At the r²SCAN+U level, FeLi3Ni5O9 (Imm2) shows a ΔH_f of -1.49 eV per atom.